Computed values

Formula & Space group & Case & Method & Result & experiment \\
\hline
Al$_2$InP$_2$As & P3m1 & - & PBEsol & lattice constant a 4.003 Å; lattice constant c 9.865 Å; density 3.707 g/cm³; mean distance to the nearest neighbour 2.429 Å; shortest distance between two atoms 2.376 Å & - \\
AlGaYN$_3$ & Cm & - & LDA & lattice constant a 5.771 Å; lattice constant b 10.10 Å; lattice constant c 5.125 Å; density 5.059 g/cm³; mean distance to the nearest neighbour 1.950 Å; β of the conventional cell 90.09 ° & - \\
PtRu$_2$ & Immm & palladium substitutional on ruthenium, on 1 of 18 sublattice sites & PBE & lattice constant a 2.730 Å; lattice constant b 3.837 Å; lattice constant c 8.268 Å; mean distance from the doped site to its 12 nearest neighbours 2.763 Å; change in volume per atom 0.302 % & - \\
zinc-blende CdS & F-43m & - & r²SCAN & lattice constant a 5.883 Å; density 4.712 g/cm³; mean distance to the nearest neighbour 2.548 Å; mean distance from S to its 4 nearest neighbours 2.548 Å & a = 5.818 Å (β (cubic)), density = 4.82 g/cm³ (cubic) \\
CoAuCuIn & F-43m & Al substituting for Au, 25% Al & LDA & lattice constant a 6.055 Å; mean distance from the doped site to its 8 nearest neighbours 2.516 Å; change in volume per atom -1.250 % & - \\
tantalum diselenide (TaSe$_2$) & P6$_3$/mmc & sulfur substitutional on selenium, on 1 of 16 sublattice sites & PBE+D3(BJ) & lattice constant a 3.415 Å; lattice constant c 12.63 Å; mean distance from the doped site to its 3 nearest neighbours 2.455 Å; change in volume per atom -0.659 % & - \\
GaInPAs & P3m1 & - & PBEsol & lattice constant a 4.070 Å; lattice constant c 6.696 Å & - \\
W2MoS3Se3 & Cm & - & PBE+D3(BJ) & lattice constant a 16.71 Å; lattice constant b 3.217 Å; lattice constant c 6.500 Å; density 7.891 g/cm³; mean distance to the nearest neighbour 2.447 Å; β of the conventional cell 106.4 ° & - \\